First-principles data

| crystal | space group | case | theory | formation energy with Fermi level in mid gap [eV] |
|---|---|---|---|---|
| KMgP3O9 | P-6c2 | C on O's site, site 12l at 0.07 0.41 0.12, in the growth that favours it most | r²SCAN with HSE06 band edges | 4.78 |